HISS+SOC run on AsPS3 (Pc) (remark: doubtful: it includes the strain energy of another functional's geometry) finished: mixing energy relative to As2S3 and P2S3 in the P21/c structure = -3.055 meV/atom